Computed values

- tetragonal strontium titanate [I4/mcm], point defect La_Sr, charge +1, atom: Sr with 12 O at 2.64 to 2.90 Å, 3.9 Å from the defect: r2SCAN ΔSCF (remark: such values missed their lab check, which had only other elements) Sr 3d core-electron binding energy shift (ΔCEBE) relative to the pristine lattice -0.07 eV, initial-state contribution to the Sr 3d core-level shift relative to the perfect crystal -0.08 eV, ΔEB(Sr 3d) due to final-state effects (vs. the pristine host) 0.01 eV